Calculated properties

[PBE+D3] Ga2AlP2As [P3m1], (11-20) surface, 3.9 Å film: computed smallest valence-to-conduction band gap at the same k-point = 2.072 eV
[HSEsol] Mg3ZnO4 [P4/mmm]: computed smallest valence-to-conduction band gap at the same k-point = 5.258 eV
[r²SCAN+D4] potassium iodide [No. 221]: computed smallest valence-to-conduction band gap at the same k-point = 4.285 eV; vs experiment: KI (Fm-3m): band gap = 6.17 eV
[HSEsol] AgCuO(100) slab [No. 95], slab thickness = 8.8 Å: computed smallest valence-to-conduction band gap at the same k-point = 0.672 eV
[HSE06 hybrid DFT] ordered InBr0.5I0.5(110) slab [No. 38], slab thickness = 9.8 Å: computed smallest valence-to-conduction band gap at the same k-point = 1.966 eV
[PBEsol+D3(BJ)] silica, (100) film, about 8 Å thick, with sulfur in place of the outermost oxygen: computed smallest valence-to-conduction band gap at the same k-point = 1.365 eV
[PBE0@PBE] Bi2O2Se [I4/mmm], (101) surface, 11.2 Å film: computed smallest valence-to-conduction band gap at the same k-point = 2.925 eV
[r²SCAN+D3(BJ)] Al5PAs3Sb(010) slab [No. 8], slab thickness = 8.1 Å: computed smallest valence-to-conduction band gap at the same k-point = 1.507 eV
[DFT (PBEsol)] anti-Ruddlesden-Popper Sr4Sb2O(100) slab, slab thickness = 4.9 Å: computed smallest valence-to-conduction band gap at the same k-point = 0.815 eV
[DFT (PBEsol)] anticotunnite sodium sulfide: computed smallest valence-to-conduction band gap at the same k-point = 2.160 eV
[r²SCAN+D4] Bi2InSbS2Te4 [Pm]: computed smallest valence-to-conduction band gap at the same k-point = 0.734 eV
[PBE0@PBE] wurtzite zinc oxide [No. 186]: computed smallest valence-to-conduction band gap at the same k-point = 3.196 eV; vs experiment: band gap = 3.2 eV (bulk)